Calculated properties

compound	system	method	remark	result
extra O atom at an interstitial site near the amorphous Al2O3/amorphous In3GaZn2O8 interface	a-Al2O3, 2.9 Å from interface 2, neighbours 2 Al + 1 In at q = +2, 2 Al + 1 Zn at q = -2	r2SCAN meta-GGA	one site in one model; the glass itself may hold the carrier; includes a wider rearrangement of the stack; the defect moves or rebonds away from this site; not converged with the cell's size; its depth differs with its charge; the same calculation in HSE06 missed its lab check	ε(0/-2) − E_VBM, a-In3GaZn2O8 0.55 eV
Zn_Hf defect near the interface between amorphous HfO2 and the amorphous In3GaZn2O8 beneath it	z = 2.5 Å into a-HfO2 (z = 0 at interface 2), bonding neighbors: 7 O	HSE06 hybrid DFT	one site in one model; a metastable level; includes a wider rearrangement of the stack; involves a charge at which the stack's own anions bond to each other; this method missed its lab check	ε(0/-1) − E_VBM, a-In3GaZn2O8 2.13 eV; Ec − E(0/-1), amorphous In3GaZn2O8 0.13 eV; ε(0/-1) − E_VBM, a-HfO2 2.07 eV; Ec − E(0/-1), amorphous HfO2 3.48 eV